Q: What does optB88-vdW on rev-vdW-DF2 geometries give for an ordered monolayer of the carboxylic acid C19H38O2 (R-COOH → RCOO* + ½ H2, R = octadecyl) on uncoated NiAl(110) substrate (remark: not checked against measurements; a small difference, which magnifies errors)?
A: The reaction energy per additional molecule as coverage goes from 3.46 to 4.33 nm⁻² (negative if favourable) is -4.1 eV.

Q: What does r2SCAN give for Sn impurity in V2N [#162] (chemical potentials bounded by the elemental phases or spontaneous vacancy formation, competing compounds not considered) (remark: not checked against measurements)?
A: The Q_int (equilibrium, V-rich, from the most stable site) is 5.30 eV and the Q_int (equilibrium, N-rich, from the most stable site) is 6.94 eV.

Task: estimate the DD-r2SCAN result for the S–S complex (S_O–S_O) in α-quartz SiO2 (most stable configuration of each charge state) (remark: not checked against measurements).
Answer: (+1/+2) charge transition level above the VBM 3.19 eV

Task: estimate the HISS result for substitutional Co on the Ti site (Co_Ti) in tetragonal SrTiO3 [#140] (overall spin moment 2 μB when the defect charge is +1, 1 μB when it is 0) (remark: the same atoms are lower as another defect; the spin is unsure; depends on the cell's size; may include a distortion of the host itself; such values missed their lab check).
Answer: E_em^vert (e⁻ capture, initial q = +1) 2.63 eV and vertical optical ionization energy, hole to the valence band, initial charge state +1 1.43 eV